First-principles data

[LDA] CdHgZn2Se4 [P3m1] (remark: doubtful: the gap is so narrow that the bands may be crossed or inverted): calculated E_gap = 0.10 eV
[PBE+D4] Ga2Te3, sheet: formation enthalpy = -0.11 eV atom⁻¹